crystal	case	functional	remark	barrier height from the separately adsorbed reactants [eV]
conversion of adsorbed CH3N(CH2)CH3 and adsorbed oxygen into adsorbed CH3N(CH2)CH2 and adsorbed OH on Mo(110)	-	RPBE//rev-vdW-DF2	-	1.45
the reaction Ru(Me-amd)2* + O* → Ru(CH3NC(CH2)NCH3)(Me-amd)* + OH* on Ru(10-11)	Me-amd: N,N'-dimethylacetamidinate	RPBE//rev-vdW-DF2	a lower path, on which other bonds change too, may exist	1.45